First-principles data

a slab model of the orthorhombic Pca21 Hf0.5Zr0.5O2 (100) surface (free-standing, 6 cation layers) (polar axis c, Hf and Zr in alternate planes, with 2 HCl taken up on each face per 26 Å² cell) was studied in r2SCAN on r2SCAN+rVV10 geometries (remark: not checked against measurements), where its surface energy (mean of both faces, relative to the crystal and free HCl at 0 K) equals 0.0 J/m², its E − E_ref (ref.: bulk monoclinic P21/c with isolated HCl at 0 K) equals 50.2 meV per cation, its ΔE_bulk of the parent phase relative to the m-phase (P21/c) equals 54.6 meV per cation and its E_ads per HCl on the clean slab (negative if exothermic) equals -1.288 eV.
a slab model of the orthorhombic Pca21 ZrO2 (100) surface (free-standing, 4 cation layers) (polar axis c, with 2 H2O taken up on each face per 26 Å² cell) was studied in r2SCAN on r2SCAN+rVV10 geometries (remark: the same calculation in r2SCAN+rVV10 missed its lab check), where its surface energy (mean of both faces, relative to the crystal and free H2O at 0 K) equals -0.1 J/m² and its E_ads per H2O on the clean slab (negative if exothermic) equals -1.623 eV.
a freestanding HfO2 membrane with (010) faces and 4 cation layers, derived from the antipolar orthorhombic Pbca polymorph (indexed on a 10.0 × 5.2 × 5.0 Å cell, bare) was studied in HSE06 on r2SCAN+rVV10 geometries (remark: not checked against measurements; it may have no barrier to the lower form; only metastable), where its surface energy (mean of both faces) equals 1.7 J/m², its excess energy over the monoclinic bulk crystal (space group P21/c) equals 731.7 meV per cation and its vacuum-level difference ΔE_vac between the two sides (absolute value) equals 0.00 eV.
Within r2SCAN+rVV10, a freestanding (11-20)-oriented film of wurtzite GaN (P63mc, 10 cation layers thick) (bare) (remark: not checked against measurements) is found to have a surface energy (mean of both faces) of 2.2 J/m², a ΔE vs. bulk WZ (P63mc) of 391.5 meV per cation and a vacuum-level difference ΔE_vac between the two sides (absolute value) of 0.00 eV.
Within LDA on r2SCAN+rVV10 geometries, a freestanding (100)-oriented rutile SnO2 (P42/mnm) film 6 cation layers thick (2×1 cell, with 1 × (O replaced by 2 Cl) on each face per 30 Å² cell) (remark: not checked against measurements) is found to have a surface energy (mean of both faces, relative to the crystal and free HCl and H2O at 0 K) of 0.7 J/m², an energy relative to the bulk rutile (P42/mnm) phase and free HCl and H2O at 0 K of 221.1 meV per cation, a reaction energy ΔE_r of the pristine film with HCl, releasing H2O, per O replaced by 2 Cl (negative if favourable) of -1.589 eV and a vacuum-level difference ΔE_vac between the two sides (absolute value) of 0.00 eV.
a freestanding anatase (I41/amd) TiO2 (001) slab with 2 cation layers (bare) was studied in LDA on r2SCAN+rVV10 geometries (remark: not checked against measurements), where its surface energy (mean of both faces) equals 1.3 J/m² and its vacuum-level difference ΔE_vac between the two sides (absolute value) equals 0.00 eV.
Within r2SCAN+rVV10//rev-vdW-DF2, the titanium disilicide(131) surface in Fddd (outer planes as cut: TiSi2/TiSi/Si/TiSi2 at depths of 0.0/1.7/1.8/2.3 Å, axes: 4.8 × 8.3 × 8.5 Å) (remark: not checked against measurements; the surface reconstructs far from this termination) is found to have a surface energy of 2.4 J/m².